When an O atom (bonded to 2 In and 1 Zn; 3.65 Å from the defect) at an O vacancy holding one H (charge +1; as H on metal; the missing O was bonded to 2 In and 1 Zn; nearest metals Zn at 2.1 Å, In at 2.1 Å, In at 2.1 Å, Ga at 3.0 Å and Zn at 3.5 Å) in a-InGaZnO4 (cooling rate 3 K/ps) is calculated with DFT (r2SCAN) (remark: not checked against measurements; a learned potential made the glass; without the cell's charged background, about 0.2 eV higher per unit of positive charge; with the core hole its sign may differ), the initial-state contribution to the O 1s binding energy shift from the average over O atoms in the defect-free film is -0.17 eV and the O 1s binding energy shift without final-state effects, relative to the same atom in the absence of the defect is -0.03 eV.

We ran DFT (r2SCAN) on an O atom (bonded to 1 In, 1 Ga and 2 Zn; 3.02 Å from the defect) at interstitial H (charge -1; as a hydroxyl; nearest metals Zn at 2.1 Å, In at 2.4 Å, Zn at 2.5 Å, Zn at 2.6 Å and Zn at 2.9 Å) in amorphous In-Ga-Zn oxide (In:Ga:Zn = 5:1:6) (remark: not checked against measurements; a learned potential made the glass; the structure isn't a minimum in HSE06; it may ionize in a larger cell; metals trap two of the electrons, and in HSE06 such forms are almost never as stable as charge +1; includes a lasting rearrangement of the glass; without the cell's charged background, about 0.2 eV higher per unit of positive charge; with the core hole its sign may differ) and found that its initial-state contribution to the O 1s binding energy shift from the average over O atoms in the defect-free film is 0.21 eV and its O 1s binding energy shift without final-state effects, relative to the same atom in the absence of the defect is 0.15 eV.

When an O atom (of a hydroxyl; neighbours Zn at 1.93 Å (which has 4 O), Zn at 2.00 Å (4 O); H at 0.973 Å; 0.97 Å from the defect) at interstitial H (charge -1; as a hydroxyl; nearest metals Zn at 2.5 Å, Zn at 2.7 Å, Zn at 2.8 Å, Ga at 2.9 Å and Ga at 3.0 Å) in amorphous gallium zinc oxide with an atomic Ga:Zn ratio of 1:2 is calculated with DFT (r2SCAN) (remark: not checked against measurements; a learned potential made the glass; it may ionize in a larger cell; metals trap two of the electrons, and in HSE06 such forms are almost never as stable as charge +1; without the cell's charged background, about 0.2 eV higher per unit of positive charge; with the core hole its sign may differ), the initial-state contribution to the O 1s binding energy shift from the average over O atoms in the defect-free film is -0.21 eV and the O 1s binding energy shift without final-state effects, relative to the same atom in the absence of the defect is 0.32 eV.

When an O atom (bonded to 3 In and 1 Ga; 3.00 Å from the defect) at interstitial H (charge -1; as a hydroxyl; nearest metals In at 2.4 Å, In at 2.5 Å, In at 2.9 Å, Ga at 2.9 Å and Ga at 3.3 Å) in amorphous In-Ga-Zn oxide (In:Ga:Zn = 3:1:1) is calculated with DFT (r2SCAN) (remark: not checked against measurements; a learned potential made the glass; metals trap two of the electrons, and in HSE06 such forms are almost never as stable as charge +1; without the cell's charged background, about 0.2 eV higher per unit of positive charge; with the core hole its sign may differ), the initial-state contribution to the O 1s binding energy shift from the average over O atoms in the defect-free film is 0.93 eV and the O 1s binding energy shift without final-state effects, relative to the same atom in the absence of the defect is 0.06 eV.

We ran DFT (r2SCAN) on an O atom (bonded to 2 In and 2 Ga; 2.60 Å from the defect) at an O vacancy (charge 0; the missing O was bonded to 2 Ga and 1 Zn; nearest metals Zn at 1.5 Å, Ga at 1.6 Å, Ga at 2.3 Å, Ga at 2.5 Å and Ga at 3.4 Å) in amorphous multicomponent oxide with In, Ga and Zn cations in a mole ratio of 2:1:1 (remark: not checked against measurements; a learned potential made the glass; with the core hole its sign may differ) and found that its initial-state contribution to the O 1s binding energy shift from the average over O atoms in the defect-free film is 0.33 eV and its O 1s binding energy shift without final-state effects, relative to the same atom in the absence of the defect is 0.07 eV.

We ran DFT (r2SCAN) on an O atom (neighbours Zn at 1.93 Å (which has 4 O), In at 2.08 Å (5 O), Zn at 2.12 Å (4 O), In at 2.24 Å (6 O); 2.93 Å from the defect) at an O vacancy (charge +2; the missing O was bonded to 1 In and 3 Zn; nearest metals Zn at 2.3 Å, Zn at 2.3 Å, Zn at 2.5 Å, In at 2.5 Å and Zn at 3.0 Å) in amorphous In-Zn oxide (In:Zn = 1:1) (remark: not checked against measurements; a learned potential made the glass; without the cell's charged background, about 0.2 eV higher per unit of positive charge; with the core hole its sign may differ) and found that its initial-state contribution to the O 1s binding energy shift from the average over O atoms in the defect-free film is 0.21 eV and its O 1s binding energy shift without final-state effects, relative to the same atom in the absence of the defect is 0.99 eV.

When an O atom (bonded to 2 In, 1 Ga and 1 Zn; to 2 In and 1 Zn without the defect; 2.73 Å from the defect) at an O vacancy holding one H (charge +1; as H on metal; the missing O was bonded to 1 In, 1 Ga and 1 Zn; nearest metals Ga at 2.0 Å, Zn at 2.0 Å, In at 2.2 Å, In at 3.2 Å and In at 3.3 Å) in amorphous multicomponent oxide with In, Ga and Zn cations in a mole ratio of 4:2:3 is calculated with DFT (r2SCAN) (remark: not checked against measurements; a learned potential made the glass; includes a lasting rearrangement of the glass; without the cell's charged background, about 0.2 eV higher per unit of positive charge; with the core hole its sign may differ), the initial-state contribution to the O 1s binding energy shift from the average over O atoms in the defect-free film is 0.94 eV and the O 1s binding energy shift without final-state effects, relative to the same atom in the absence of the defect is 0.86 eV.

We ran DFT (r2SCAN) on an O atom (bonded to 2 Ga and 1 Zn; 2.54 Å from the defect) at an O vacancy holding one H (charge -1; as H on metal; the missing O was bonded to 2 In and 2 Ga; nearest metals Ga at 1.8 Å, Ga at 2.2 Å, In at 2.3 Å, In at 2.3 Å and Ga at 3.4 Å) in amorphous multicomponent oxide with In, Ga and Zn cations in a mole ratio of 4:1:1 (remark: not checked against measurements; a learned potential made the glass; the structure isn't a minimum in HSE06; it may ionize in a larger cell; metals trap two of the electrons, and in HSE06 such forms are almost never as stable as charge +1; without the cell's charged background, about 0.2 eV higher per unit of positive charge; with the core hole its sign may differ) and found that its initial-state contribution to the O 1s binding energy shift from the average over O atoms in the defect-free film is -0.22 eV and its O 1s binding energy shift without final-state effects, relative to the same atom in the absence of the defect is -0.02 eV.

We ran DFT (r2SCAN) on an O atom (bonded to 3 In; 2.89 Å from the defect) at an O vacancy holding one H (charge +1; as H on metal; the missing O was bonded to 3 In; nearest metals In at 2.2 Å, In at 2.2 Å, In at 2.3 Å, In at 3.8 Å and In at 3.8 Å) in amorphous In2O3 (remark: not checked against measurements; a learned potential made the glass; without the cell's charged background, about 0.2 eV higher per unit of positive charge; with the core hole its sign may differ) and found that its initial-state contribution to the O 1s binding energy shift from the average over O atoms in the defect-free film is -0.19 eV and its O 1s binding energy shift without final-state effects, relative to the same atom in the absence of the defect is 0.21 eV.

When an O atom (bonded to 2 In and 2 Zn; 2.85 Å from the defect) at an O vacancy holding one H (charge -1; as H on metal; the missing O was bonded to 1 In and 2 Zn; nearest metals Zn at 1.8 Å, Zn at 2.0 Å, In at 2.2 Å, In at 3.2 Å and Zn at 3.3 Å) in amorphous In-Zn oxide (In:Zn = 1:2) is calculated with DFT (r2SCAN) (remark: not checked against measurements; a learned potential made the glass; it may ionize in a larger cell; metals trap two of the electrons, and in HSE06 such forms are almost never as stable as charge +1; without the cell's charged background, about 0.2 eV higher per unit of positive charge; with the core hole its sign may differ), the initial-state contribution to the O 1s binding energy shift from the average over O atoms in the defect-free film is -0.19 eV and the O 1s binding energy shift without final-state effects, relative to the same atom in the absence of the defect is -0.28 eV.

When an O atom (bonded to 3 Ga; 3.15 Å from the defect) at an O vacancy (charge 0; the missing O was bonded to 2 Ga and 2 Zn; nearest metals Ga at 1.4 Å, Ga at 1.6 Å, Zn at 2.3 Å, Zn at 2.8 Å and Zn at 2.9 Å) in amorphous gallium zinc oxide with an atomic Ga:Zn ratio of 1:1 is calculated with DFT (r2SCAN) (remark: not checked against measurements; a learned potential made the glass; with the core hole its sign may differ), the initial-state contribution to the O 1s binding energy shift from the average over O atoms in the defect-free film is -0.56 eV and the O 1s binding energy shift without final-state effects, relative to the same atom in the absence of the defect is -0.12 eV.

When an O atom (bonded to 3 Ga; 2.81 Å from the defect) at an O vacancy holding two H (charge 0; as two H on metals; the missing O was bonded to 1 In and 2 Ga; nearest metals Ga at 1.9 Å, In at 2.4 Å, In at 3.1 Å, Ga at 3.3 Å and Ga at 3.4 Å) in amorphous indium gallium oxide with an atomic In:Ga ratio of 1:2 is calculated with DFT (r2SCAN) (remark: not checked against measurements; a learned potential made the glass; includes a lasting rearrangement of the glass; with the core hole its sign may differ), the initial-state contribution to the O 1s binding energy shift from the average over O atoms in the defect-free film is 0.29 eV and the O 1s binding energy shift without final-state effects, relative to the same atom in the absence of the defect is -0.09 eV.

When an O atom (bonded to 4 Zn; 3.40 Å from the defect) at an O vacancy (charge +2; the missing O was bonded to 2 In and 2 Zn; nearest metals Zn at 2.1 Å, In at 2.4 Å, In at 2.5 Å, Zn at 2.5 Å and In at 3.2 Å) in amorphous multicomponent oxide with In, Ga and Zn cations in a mole ratio of 3:1:2 is calculated with DFT (r2SCAN) (remark: not checked against measurements; a learned potential made the glass; without the cell's charged background, about 0.2 eV higher per unit of positive charge; with the core hole its sign may differ), the initial-state contribution to the O 1s binding energy shift from the average over O atoms in the defect-free film is 0.54 eV and the O 1s binding energy shift without final-state effects, relative to the same atom in the absence of the defect is 0.12 eV.